First-principles data

Compound; Space group; Functional; Result
InGaV₂O₈; C2/m; GGA-PBEsol; m_e* 2.79 m_e
L12 Fe₃Ge; -; mBEEF; theoretical energy gap 0.0 eV